DFT results

Na2AuP [Cmcm] by DFT-r2SCAN → enthalpy of formation -0.6 eV per atom
tetragonal AgCuSe₂ [No. 115] by anisotropic Eliashberg theory in PBEsol → T_c obtained by solving the anisotropic Eliashberg equations 1.2 K